DFT results

Q: What does r2SCAN give for SnZrI6 (R-3)?
A: The minimum optical phonon frequency ω<sub>min</sub> at the Γ point (imaginary modes negative) is 20.18 cm^-1.

Q: What does SevenNet-l3i5 (machine-learned potential) give for monoclinic Cs1 S2 V1 (No. 15)?
A: The atomic volume is 32.1 Å3/atom.

Q: What does PET-OMat-S (machine-learned potential) give for tetragonal Bi1 Cd1 F1 Sr1 (No. 129) ([110] axis strained uniaxially by -1%)?
A: The atomic volume is 25.5 Å3/atom.

Q: What does HSE06 give for trigonal Ba1 Co1 O6 Si1 (No. 149) (in the BaIrSiO<sub>6</sub> lattice)?
A: The largest local magnetic moment (spin contribution) is 2.164 μ_B.

Q: What does r2SCAN+D3(BJ) give for monoclinic HfS<sub>3</sub> (hafnium trisulfide) (No. 11) ([010] axis strained by -4.5%, remaining dimensions unchanged)?
A: The mean nearest-neighbour (NN) spacing is 2.308 Å, the shortest Hf nearest-neighbour distance is 2.545 Å and the maximum first-shell Hf–neighbour separation r<sub>max</sub> is 2.692 Å.

Task: estimate the PBEsol result for Mg3Sn3S4Se2 (P3m1).
Answer: minimum optical phonon frequency ω<sub>min</sub> at the Γ point (imaginary modes negative) 43.72 cm^-1

Task: estimate the LDA result for 2H-molybdenum ditelluride (No. 194) ([1-100] axis strained uniaxially by -0.5%).
Answer: strain energy 0.255 meV atom⁻¹ and uniaxial stress σ (positive in tension) -0.654 GPa

Q: What does r2SCAN+rVV10 give for monoclinic I2 Pt1 Te1 (No. 11)?
A: The density ρ is 7.282 g/cm3, the mean nearest-neighbour (NN) spacing is 2.702 Å, the a-axis length is 7.896 Å, the b is 3.932 Å, the unit cell dimension c is 8.834 Å and the cell angle beta (conventional cell) is 106.5 degrees.

Q: What does PBEsol give for orthorhombic Co1 Nb2 Ti1 (No. 44) (in the TiMo<sub>2</sub>Co lattice) (remark: doubtful: the cells may be in different spin or electronic states, so their differences needn't come from the stated change)?
A: The DOS near E<sub>F</sub> (about ±0.2 eV) is 1.124 states/eV per atom.

Task: estimate the PET-OMAD-S (machine-learned potential) result for orthorhombic O4 Sn1 Zr1 (No. 65).
Answer: energy relative to the I-4m2 phase -45.32 meV atom⁻¹

Task: estimate the PBEsol result for AgNi2InSb (P3m1) (on the lattice of CoNi2InSb).
Answer: basal-plane resistivity due to electron-phonon scattering at room temperature 5.938 μΩ·cm, c-axis resistivity due to electron-phonon scattering at room temperature 16.60 μΩ·cm, EPC constant λ 0.172 and electron mean free path λ (300 K) 16.87 nm

Task: estimate the r2SCAN result for FeNbO4 (Pnc2) (remark: not the ground state).
Answer: minimum optical phonon frequency ω<sub>min</sub> at the Γ point (imaginary modes negative) 124.4 cm^-1

Task: estimate the HISS result for trigonal Cu1 I1 O6 Sr1 (No. 149) ([1-100] axis strained uniaxially by +0.75%) (remark: without LO-TO splitting).
Answer: ω<sub>max</sub>(Γ) 778 cm^-1

Q: What does LDA give for hexagonal Cu2 Ni1 Sn2 (No. 187) ([1-100], [0001] shear strain component = +1.2%)?
A: The DOS near E<sub>F</sub> (about ±0.2 eV) is 0.260 states/eV per atom, the strain energy is 0.393 meV atom⁻¹ and the shearing stress is 0.644 GPa.

Q: What does HSE12 give for Pt2Si (I4/mmm) (-1.2% biaxial strain in the (100) plane)?
A: The DOS near E<sub>F</sub> (about ±0.2 eV) is 0.199 states/eV per atom, the avg. Fermi velocity v<sub>F</sub> is 12.80 10⁵ m/s, the strain energy is 4.494 meV atom⁻¹ and the average in-plane stress (σ<sub>xx</sub> + σ<sub>yy</sub>)/2 (tensile > 0) is -3.921 GPa.

Task: estimate the DD-r2SCANH result for tetragonal Cl1 Cs1 F1 (No. 139).
Answer: theoretical minimum direct band gap 7.016 eV